Computed values

With a mean-field microkinetic model on RPBE//rev-vdW-DF2 (worse than guessing on published processes), we obtain for three-step thermal ALD of ZrAl₃ (ZrCl₄ pulse, then AlI₃ pulse, then H₂ pulse) on Al-terminated D023-ZrAl₃(110) (doses: 10 Pa for 2 s then 100 Pa for 10 s then 100 Pa for 10 s, with 5 s purges) (remark: this model missed its lab check; saturation is unsure, as dense layers rebuild the surface; no growth of ZrAl3; that may be false, as this functional puts deposition too far uphill) a net Al GPC at 100 °C of 0.00 atoms/nm², a net Zr GPC at 100 °C of 0.00 atoms/nm², a net Al GPC at 200 °C of -0.038 atoms/nm² and a net Zr GPC at 200 °C of -0.013 atoms/nm².
With a mean-field microkinetic model on rev-vdW-DF2 (worse than guessing on published processes), we obtain for thermal ALD of Al3Ti on Al-terminated Al3Ti(110) from Ti(N(CH3)2)2Cl2, then Al(CH3)3 (doses: 10 Pa for 2 s then 100 Pa for 10 s, with 5 s purges) (remark: this model missed its lab check; growth from the precursor alone may be false; the model has no sink for the precursor's carbon, so any that stays limits growth; saturation is unsure, as dense layers rebuild the surface; the cycles deposit an excess of the co-reactant's metal, with solid C favoured; the co-reactant alone keeps depositing its own metal; the precursor alone deposits more if its residues can form a compound; not yet steady) a net Al GPC at 400 °C of 1.9 atoms/nm².
With a mean-field microkinetic model on optB88-vdW//rev-vdW-DF2 (worse than guessing on published processes), we obtain for thermal ALD of NiAl on Al/Ni-terminated NiAl(110) from Ni(dmap)2, then Al(N(CH3)2)3, then H2 (doses: 10 Pa for 2 s then 100 Pa for 10 s then 100 Pa for 10 s, with 5 s purges, dmap: 1-dimethylamino-2-propoxide) (remark: this model missed its lab check; growth from the precursor alone may be false; the model has no sink for the precursor's carbon, so any that stays limits growth; saturation is unsure, as dense layers rebuild the surface; unlimited, CVD-like growth from an endless supply of gas, off the film's composition, with solid C favoured; the amount may depend on the film's assumed reach; not yet steady) a net Al GPC at 200 °C of 3.1 atoms/nm² and a net Ni GPC at 200 °C of 6.1 atoms/nm².
Calculations on thermal ALD of CuAl2 on Al/Cu-terminated θ-CuAl2(101) from Cu(hfac)2, then Al(CH3CH(CH2)CH3)3 (doses: 10 Pa for 2 s then 100 Pa for 10 s, with 5 s purges, hfac: hexafluoroacetylacetonate) with a mean-field microkinetic model on r²SCAN+rVV10//rev-vdW-DF2 (worse than guessing on published processes) (remark: this model missed its lab check; the precursor already loosens a ligand as it lands; the model has no sink for the precursor's carbon, so any that stays limits growth; saturation is unsure, as dense layers rebuild the surface; no growth of CuAl2, with solid C favoured; that may be false, as this functional puts deposition too far uphill; the co-reactant alone keeps depositing its own metal) yield a net Al GPC at 200 °C of 0.00 atoms/nm², a net Cu GPC at 200 °C of 0.00 atoms/nm², a net Al GPC at 300 °C of 0.00 atoms/nm², a net Cu GPC at 300 °C of 0.00 atoms/nm², a net Al GPC at 400 °C of 0.00 atoms/nm² and a net Cu GPC at 400 °C of 0.00 atoms/nm².
With a mean-field microkinetic model on RPBE//rev-vdW-DF2 (worse than guessing on published processes), we obtain for thermal ALD of Ni2Al3 on Al-terminated Ni2Al3(10-11) from Ni(Me-amd)2, then AlH3(N(CH3)3) (doses: 10 Pa for 2 s then 100 Pa for 10 s, with 5 s purges, Me-amd: N,N'-dimethylacetamidinate) (remark: this model missed its lab check; growth from the precursor alone may be false; the precursor already loosens a ligand as it lands; the model has no sink for the precursor's carbon, so any that stays limits growth; saturation is unsure, as dense layers rebuild the surface; unlimited, CVD-like growth from an endless supply of gas, off the film's composition, with solid C favoured; the co-reactant alone keeps depositing its own metal; not yet steady) a net Al GPC at 200 °C of 3.5 atoms/nm² and a net Ni GPC at 200 °C of 200 atoms/nm².